r²SCAN on a learned potential's paths run on MgZn3O4 (space group Pmn21), Mg migration by the vacancy mechanism, charge: 2, path: the easiest that leads in all three directions finished: energy barrier to migration in three dimensions using only the diffusing ion's own sites = 5.44 eV
r²SCAN on a learned potential's paths run on CuAu-ordered InGaP2 (space group P-4m2), indium vacancy (V_In) diffusion, ion charge: 3, path: the easiest that leads in all three directions finished: energy barrier to migration in three dimensions using only the diffusing ion's own sites = 3.55 eV